DFT results

r2SCAN meta-GGA run on Cu1 Dy1 Pb1 (No. 194) finished: Fermi-level density of states = 0.29 per eV per atom
r2SCAN+rVV10 shifted to the HSE06 gap run on Al1 Cu1 Se2 (No. 84) finished: long-wavelength limit of the optical refractive index n∞ = 2.27, ε∞ = 5.15, refractive index at 589 nm = 2.37, long-wavelength birefringence = 0.060, birefringence (λ = 589 nm) = 0.078, reciprocal dispersive power = 17 [experimental value: Al1 Cu1 Se2 (chalcopyrite, I-42d): refractive index = 2.6, electronic permittivity = 6.3 (from refractive index squared)]
r2SCAN meta-GGA run on Mg1 Sc5 Zn4 (No. 123) finished: L* = 77, CIELAB a* (+ red, − green) = 0.00, CIE 1976 b* coordinate = 5, CIE 1976 a,b chroma = 5
HSE06 hybrid DFT run on Cs1 S2 Se1 Ti1 (No. 2) finished: calculated min. direct gap = 1.82 eV, calculated SOC-corrected band gap = 1.79 eV
r2SCAN+U run on TiTa3O6 (R-3) finished: bulk elastic modulus = 171 GPa
r2SCAN meta-GGA run on Cs2 O16 S3 U2 (No. 113) finished: distance to the convex hull = 0.0 meV/atom, cohesive energy per atom = 5.21 eV atom⁻¹, density ρ = 4.73 g/cc, formation energy E_f calculated with spin–orbit coupling (SOC) = -2.321 eV atom⁻¹ [experimental value: density = 4.74 g/cm³ (experimental density)]
r2SCAN+rVV10 run on MgBr₂·4H₂O (No. 14) finished: mh* along c = 1.0 m0, m*h,b = 5.0 m0, effective mass of holes normal to the (100) plane = 9.9 m0
r2SCAN+rVV10 run on K1 Sb2 Se4 (No. 2) finished: mh at 20° to [100] = 0.59 m0, hole effective mass at 19° from the normal to the ac plane = 1.0 m0, hole effective mass at 4° from the c axis = 1.7 m0